Computed values

formula	method	result
calcite-type CdCO3	a calculation of effective masses (r2SCAN on HSE06's structure, without spin-orbit coupling)	lowest hole effective mass in any crystal direction 1.52 mₑ; hole effective mass in the heaviest direction 3.56 mₑ; energy separation to the next band at the valence band maximum 0.74 eV; minimum vertical separation between the two lowest conduction bands near the CBM (r2SCAN) 1.37 eV; smallest energy separation to the next band among states near the valence band maximum 0.28 eV; magnitude of the exchange splitting of the conduction band edge 0.00 eV
delafossite CuInO2	r²SCAN	lowest hole effective mass in any crystal direction 1.99 mₑ; hole effective mass in the heaviest direction 10.83 mₑ; energy separation to the next band at the valence band maximum 0.73 eV; smallest splitting between the lowest and next conduction bands near the conduction band minimum 3.68 eV; minimum same-k energy spacing between the topmost valence band and the next near the valence band maximum in r²SCAN 0.32 eV